Re adatom on suspended graphene with a V_4 vacancy (a C atom plus its three nearest neighbours), at its adsorption site by r²SCAN+rVV10 (remark: the spin state depends on the k-mesh) => Hirshfeld moment of Re 2.16 μB, net spin moment 1 μB